With PBE, we obtain for SrAlGe [P-6m2] a formation energy of -0.47 eV atom⁻¹.
With r2SCAN, we obtain for Sr5Ni3Al2O14 [C2] an average volume per atom of 11.8 Å^3/atom.
Calculations on InP subjected to +0.6% strain with Si impurities at a density of 1.5×10¹³ cm⁻³ with VASP (PBEsol) yield an impurity binding energy of 56.6 meV and a carrier freezeout temperature (Tfo) of 66.1 K.
With r2SCAN, we obtain for K2PtAs2 [Cmcm] a ρ of 4.99 g/cc, an energy relative to the most stable decomposition products of 6 meV/atom and a cohesive energy per atom of 3.25 eV atom⁻¹.